| compound | case | method | remark | closest O(ads)–Al(surf) contact [Å] | closest C(ads)–Cu(surf) contact [Å] | length of the longest Al-C bond within the adsorbed species [Å] | length of the longest Al-O bond within the adsorbed species [Å] | length of the longest O-C bond within the adsorbed species [Å] | maximum C–C bond distance in the adsorbate [Å] |
|---|---|---|---|---|---|---|---|---|---|
| Al(hfac)(CH3)2 adsorbed on Al/Cu-terminated θ-CuAl2(101) | hfac: hexafluoroacetylacetonate | rev-vdW-DF2 | some starts fell apart, so it may be short-lived | 1.86 | 2.10 | 1.97 | 1.95 | 1.47 | 1.52 |